| Compound | Symmetry | Functional | Result |
|---|---|---|---|
| rhombohedral Mo1 S4 Ti1 | R3m | rVV10 | elastic stiffness coefficient c33 50.83 GPa; elastic stiffness coefficient c44 10.89 GPa; ν_VRH 0.272 |
| rhombohedral Co1 Pt1 Si4 | R-3m | GGA-PBEsol | elastic stiffness coefficient c33 264.5 GPa; elastic stiffness coefficient c44 52.85 GPa; direction-averaged ωp 4.964 eV; ħω_p,ab 5.196 eV; intraband plasma energy for polarisation parallel to the c axis 4.464 eV; ρ × λ (directional average) 17.17 10⁻¹⁶ Ω m² |